Computed values

C₂₅H₂₀N₂O₈ in P1, no. 1
functional: r2SCAN+rVV10 shifted to the HSE06 gap
refractive index at 589 nm (at 7° from a): 1.59
refractive index at 589 nm (at 31° from b): 1.91
refractive index at 589 nm (at 22° from c): 2.01

SrC4O4·3H2O in P-1
functional: r2SCAN+rVV10 shifted to the HSE06 gap
refractive index at 589 nm (at 22° from a): 1.52
refractive index at 589 nm (at 19° from c): 1.91
refractive index at 589 nm (at 42° from b): 1.92

LiGeSbO₅ in C2/c, no. 15
functional: r2SCAN shifted to the HSE06 gap
refractive index at 589 nm (nearly perpendicular to the bc plane): 1.81
refractive index at 589 nm (along b): 1.82
refractive index at 589 nm (at 9° from c): 1.83

K₂Ag₂NiCl₆ in C2/m, no. 12
functional: r2SCAN+U+rVV10 shifted to the HSE06 gap
refractive index at 589 nm (at 26° from a): 1.70
refractive index at 589 nm (along b): 1.70
refractive index at 589 nm (at 14° from c): 1.76

FeRhF6 in P-31c
functional: r2SCAN+U shifted to the HSE06 gap
refractive index at 589 nm (across c): 1.83
refractive index at 589 nm (along c): 1.89

Ba₂ZnF₆ in P2₁/c, no. 14
functional: r2SCAN shifted to the HSE06 gap
refractive index at 589 nm (at 25° from a): 1.50
refractive index at 589 nm (at 56° from c): 1.51
refractive index at 589 nm (along b): 1.51

CaMg5Sb4 in P-3m1
functional: r2SCAN+rVV10 shifted to the HSE06 gap
refractive index at 589 nm (across c): 3.84
refractive index at 589 nm (along c): 4.33

Y3AsTe3 in P63/m
functional: r2SCAN+rVV10 shifted to the HSE06 gap
refractive index at 589 nm (across c): 3.30
refractive index at 589 nm (along c): 2.67

KMo₂SbO₈ in P-1, no. 2
functional: r2SCAN shifted to the HSE06 gap
refractive index at 589 nm (at 29° from b): 2.07
refractive index at 589 nm (at 32° from a): 2.16
refractive index at 589 nm (at 39° from c): 2.31

Rb₂CrAgH₆ in P-3m1, no. 164
functional: r2SCAN shifted to the HSE06 gap
refractive index at 589 nm (across c): 1.79
refractive index at 589 nm (along c): 2.12

Na3InCr2S6 in C2/m
functional: r2SCAN shifted to the HSE06 gap
refractive index at 589 nm (perpendicular to the ab plane): 2.48
refractive index at 589 nm (along b): 2.78
refractive index at 589 nm (along a): 2.79

Sr₃Fe₂O₄Cl₂ in I4/mmm, no. 139
functional: r2SCAN+U shifted to the HSE06 gap
refractive index at 589 nm (across c): 2.02
refractive index at 589 nm (along c): 2.17

KLi₂CeCl₆ in R3, no. 146
functional: r2SCAN+U shifted to the HSE06 gap
refractive index at 589 nm (across c): 1.64
refractive index at 589 nm (along c): 1.63

NpCl4 in C2/m
functional: r2SCAN+rVV10 shifted to the HSE06 gap
refractive index at 589 nm (at 40° from c): 1.94
refractive index at 589 nm (along b): 2.04
refractive index at 589 nm (at 25° from a): 2.13

K₃Na₃SnBr₈ in R-3m, no. 166
functional: r2SCAN+rVV10 shifted to the HSE06 gap
refractive index at 589 nm (across c): 1.85
refractive index at 589 nm (along c): 1.83

Cs₃Cd₂PaO₆ in P-3m1, no. 164
functional: r2SCAN shifted to the HSE06 gap
refractive index at 589 nm (across c): 1.92
refractive index at 589 nm (along c): 1.87

Ba₄MnPu₃O₁₂ in Fmm2, no. 42
functional: r2SCAN shifted to the HSE06 gap
refractive index at 589 nm (along a): 2.46
refractive index at 589 nm (along b): 2.28
refractive index at 589 nm (along c): 2.31

Ac₂MnIrO₈ in P-1, no. 2
functional: r2SCAN+U shifted to the HSE06 gap
refractive index at 589 nm (at 30° from a): 2.14
refractive index at 589 nm (at 34° from b): 3.06
refractive index at 589 nm (at 33° from c): 3.49

C₃H₆N₄O₅ in P2₁/c, no. 14
functional: r2SCAN+rVV10 shifted to the HSE06 gap
refractive index at 589 nm (at 37° from c): 1.67
refractive index at 589 nm (along b): 1.71
refractive index at 589 nm (at 13° from a): 1.77

Sr2GeS4 in Pnma
functional: r2SCAN+rVV10 shifted to the HSE06 gap
refractive index at 589 nm (along a): 2.31
refractive index at 589 nm (along b): 2.35
refractive index at 589 nm (along c): 2.28

In₂SnI₂Cl₂ in Immm, no. 71
functional: r2SCAN+rVV10 shifted to the HSE06 gap
refractive index at 589 nm (along a): 2.70
refractive index at 589 nm (along b): 2.72
refractive index at 589 nm (along c): 3.64

Rb₂ThI₄Br₂ in C2/m, no. 12
functional: r2SCAN+rVV10 shifted to the HSE06 gap
refractive index at 589 nm (nearly perpendicular to the bc plane): 1.95
refractive index at 589 nm (along b): 2.02
refractive index at 589 nm (at 8° from c): 2.02

Na₃ScPu₂Te₆ in C2/m, no. 12
functional: r2SCAN+rVV10 shifted to the HSE06 gap
refractive index at 589 nm (nearly perpendicular to the ab plane): 2.61
refractive index at 589 nm (along b): 3.04
refractive index at 589 nm (at 5° from a): 3.08

C₁₀H₁₆ClCuN₄S₂ in C2/c, no. 15
functional: r2SCAN+rVV10 shifted to the HSE06 gap
refractive index at 589 nm (nearly perpendicular to the bc plane): 1.73
refractive index at 589 nm (along b): 1.76
refractive index at 589 nm (at 9° from c): 1.91